Calculated properties

| crystal | space group | theory | result |
|---|---|---|---|
| C₁₁H₁₃NO₂ | C2 | r2SCAN+rVV10 | N-site V_zz -8.65 ×10²¹ V/m²; EFG asymmetry parameter η at the N site 0.28; N quadrupolar coupling constant C_Q (absolute value) 4.28 MHz; position of the highest-frequency peak in the nitrogen NQR spectrum 3.51 MHz |
| BaSrMgCl₆ | P3̄1c | r2SCAN+rVV10 | Cl-site V_zz 4.36 ×10²¹ V/m²; EFG asymmetry parameter η at the Cl site 0.91; Cl quadrupolar coupling constant C_Q (absolute value) 8.61 MHz; position of the highest-frequency peak in the chlorine NQR spectrum 4.86 MHz |
| MgMnO₃ | Pnma | r2SCAN+U | Mg-site V_zz -1.48 ×10²¹ V/m²; EFG asymmetry parameter η at the Mg site 0.71; Mg quadrupolar coupling constant C_Q (absolute value) 7.12 MHz; position of the highest-frequency peak in the magnesium NQR spectrum 1.98 MHz; Mn-site V_zz 1.56 ×10²¹ V/m²; EFG asymmetry parameter η at the Mn site 0.37 |
| SrLa₂O₄ | Fd3̄m | r2SCAN | Sr-site V_zz 0.00 ×10²¹ V/m²; La-site V_zz -11.7 ×10²¹ V/m²; EFG asymmetry parameter η at the La site 0.00; La quadrupolar coupling constant C_Q (absolute value) 58.2 MHz; position of the highest-frequency peak in the lanthanum NQR spectrum 12.5 MHz; O-site V_zz 0.28 ×10²¹ V/m² |
| Y₄Ga₂S | C2/m | r2SCAN | Ga-site V_zz 2.86 ×10²¹ V/m²; EFG asymmetry parameter η at the Ga site 0.90; Ga quadrupolar coupling constant C_Q (absolute value) 11.8 MHz; position of the highest-frequency peak in the gallium NQR spectrum 6.67 MHz; S-site V_zz -1.26 ×10²¹ V/m²; EFG asymmetry parameter η at the S site 0.92 |
| C₁₂N₂Br₂F₈ | P2₁/c | r2SCAN+rVV10 | N-site V_zz -11.2 ×10²¹ V/m²; EFG asymmetry parameter η at the N site 0.17; N quadrupolar coupling constant C_Q (absolute value) 5.52 MHz; position of the highest-frequency peak in the nitrogen NQR spectrum 4.38 MHz; Br-site V_zz 83.8 ×10²¹ V/m²; EFG asymmetry parameter η at the Br site 0.14 |
| C₈H₆FKO₃ | P2₁/c | r2SCAN+rVV10 | K-site V_zz 1.22 ×10²¹ V/m²; EFG asymmetry parameter η at the K site 0.49; K quadrupolar coupling constant C_Q (absolute value) 1.78 MHz; position of the highest-frequency peak in the potassium NQR spectrum 0.925 MHz; F-site V_zz 27.7 ×10²¹ V/m²; EFG asymmetry parameter η at the F site 0.17 |
| Rb2PbGe2S6 | C2/c | r2SCAN+rVV10 | Ge-site V_zz 7.21 ×10²¹ V/m²; EFG asymmetry parameter η at the Ge site 0.86; Ge quadrupolar coupling constant C_Q (absolute value) 34.2 MHz; position of the highest-frequency peak in the germanium NQR spectrum 5.34 MHz |
| LaMg₄Zn₂ | Cmmm | r2SCAN | La-site V_zz 8.85 ×10²¹ V/m²; EFG asymmetry parameter η at the La site 0.05; La quadrupolar coupling constant C_Q (absolute value) 44.1 MHz; position of the highest-frequency peak in the lanthanum NQR spectrum 9.44 MHz; Zn-site V_zz -1.30 ×10²¹ V/m²; EFG asymmetry parameter η at the Zn site 0.57 |
| CaPd₄Si₂ | P4₂/mnm | r2SCAN | Ca-site V_zz 1.73 ×10²¹ V/m²; EFG asymmetry parameter η at the Ca site 0.75; Ca quadrupolar coupling constant C_Q (absolute value) 1.71 MHz; position of the highest-frequency peak in the calcium NQR spectrum 0.344 MHz; Pd-site V_zz -5.48 ×10²¹ V/m²; EFG asymmetry parameter η at the Pd site 0.07 |
| Ba3BiP | P21/c | r2SCAN+rVV10 | Bi-site V_zz -9.12 ×10²¹ V/m²; EFG asymmetry parameter η at the Bi site 0.71; Bi quadrupolar coupling constant C_Q (absolute value) 93.1 MHz; position of the highest-frequency peak in the bismuth NQR spectrum 14.9 MHz; P-site V_zz 2.28 ×10²¹ V/m²; EFG asymmetry parameter η at the P site 0.64 |
| ScPaTe₄ | C2/m | r2SCAN+rVV10 | Sc-site V_zz -0.197 ×10²¹ V/m²; EFG asymmetry parameter η at the Sc site 0.48; Sc quadrupolar coupling constant C_Q (absolute value) 1.05 MHz; position of the highest-frequency peak in the scandium NQR spectrum 0.219 MHz |
| NaTcRhP2 | I-4m2 | r2SCAN | Na-site V_zz -0.72 ×10²¹ V/m²; EFG asymmetry parameter η at the Na site 0.00; Na quadrupolar coupling constant C_Q (absolute value) 1.81 MHz; position of the highest-frequency peak in the sodium NQR spectrum 0.904 MHz; Tc-site V_zz 4.15 ×10²¹ V/m²; EFG asymmetry parameter η at the Tc site 0.00 |
| KTl | P6₃/mmc | r2SCAN | K-site V_zz 0.97 ×10²¹ V/m²; EFG asymmetry parameter η at the K site 0.00; K quadrupolar coupling constant C_Q (absolute value) 1.41 MHz; position of the highest-frequency peak in the potassium NQR spectrum 0.707 MHz |
| La3Cu3Ga | Cmcm | r2SCAN | Ga-site V_zz 1.28 ×10²¹ V/m²; EFG asymmetry parameter η at the Ga site 0.26; Ga quadrupolar coupling constant C_Q (absolute value) 5.28 MHz; position of the highest-frequency peak in the gallium NQR spectrum 2.67 MHz |
| CrAsSe₃ | Pnma | r2SCAN+rVV10 | Cr-site V_zz -1.02 ×10²¹ V/m²; EFG asymmetry parameter η at the Cr site 0.98; Cr quadrupolar coupling constant C_Q (absolute value) 3.70 MHz; position of the highest-frequency peak in the chromium NQR spectrum 2.12 MHz; As-site V_zz -13.6 ×10²¹ V/m²; EFG asymmetry parameter η at the As site 0.03 |